First-principles data

formula  symmetry  case  method  remark  surface energy [J/m2]
calcium metagermanate perovskite(001) surface  Pnma, No. 62  5.3 Å film  r2SCAN meta-GGA  doubtful: it includes the strain energy of another functional's geometry  1.07